Computed values

We ran PBE on CoCdLiF₆ (space group P3̄1c) (AFM stacking of FM (0001) layers) and found that its volumetric mass density is 4.329 g/cm3 and its nearest-neighbor distance averaged over all atoms is 1.988 Å.